Computed values

monoclinic Mg3Ta2NbN6 (magnesium tantalum niobium nitride) (space group C2/m); r2SCAN meta-GGA; density of states N(E) averaged over approximately EF ± 0.4 eV 0.305 states/eV per atom; mixing energy relative to MgTaN2 and MgNbN2 in the R-3m structure -5.598 meV per atom